Simulation summary

Calculations on Sr4AuAg3 [Pmm2] (lattice fixed to that of Sr4AuZn3) with r2SCAN meta-GGA yield a Debye temperature (elastic) of 173.5 K. Calculations on Mg2HfZrN4 [P2/m] (+2% biaxial strain in the (001) plane) with HSE06 hybrid DFT yield a lattice parameter a of 5.544 Å, a unit-cell edge length b of 3.257 Å, a lattice constant c of 5.512 Å, a density of 6.662 g/cc, an average distance from each atom to its closest neighbor of 2.239 Å and a smallest first-neighbour distance of zirconium of 2.221 Å.